Calculated properties

otherwise clean Si(001)-(2×1) surface, band of the Sn-H stretch of SnH bonded to three Si (one mode per cell) at the reacting site before the step Cl* + H* → HCl(g) (at neighbouring atoms of two dimers in one row (Si-Cl and Sn-H)), A$_{cell}$ = 2.4 nm² / rev-vdW-DF2 / mean length of the bonds involved in the stretch: 1.735 Å